When the aqueous cleavage of the Si-O bond of Si(OSiH3)(OH)2-OSiH3 (a cluster model of SiO2) by HF with H3O⁺ (3 further explicit waters, etchant at 1 mol/L, its parts already together, associative path) is calculated with PBE0-D3(BJ)/SMD//B3LYP-D4 (remark: this method missed its lab check), the overall free-energy barrier ΔG‡ (25 °C, largest climb from the reactants or any earlier minimum) is 72.6 kJ/mol and the log10 of the Eyring rate constant per bond (s⁻¹) at 25 °C and 1 M preassociated etchant is 0.1.